DFT results

A neutral Au vacancy (site 4 of 5) in Au5Ag2In6Sb2 (space group P1) (30-atom cell, from the pure elements) was studied in DFT-HSE06 (remark: doubtful: it includes the strain energy of another functional's geometry), where its formation energy equals 0.67 eV.

A neutral P interstitial in CuP2 (space group P21/c) (24-atom cell, Cu-rich) was studied in DFT (LDA), where its formation energy equals 3.00 eV.